{"compound": "hcp Ru(0001) / 7 atomic planes of N-terminated rock-salt TaN(111) / hcp Ru(0001) junction", "system": "stack listed bottom to top, 4:3:4 surface unit cells, maximum strain 0.3%, twist between close-packed rows of successive crystals 30° then 30°", "method": "r2SCAN", "remark": "an idealized interface; a layer is distorted or partly rebuilt", "interlayer spacing between the TaN and the upper Ru [Å]": 2.82, "closest N-Ru approach between the TaN and the upper Ru [Å]": 3.28}
{"compound": "bcc W(110) stacked on bcc V(110)", "system": "layers listed bottom to top, 9:8 commensurate supercell, up to 0.1% strain, close-packed directions misaligned by 19° between successive crystals", "method": "r2SCAN", "remark": "an idealized interface", "d_interlayer (bottom V/top W) [Å]": 2.12, "minimum interatomic distance d_min between the lower V slab and the upper W slab [Å]": 2.57}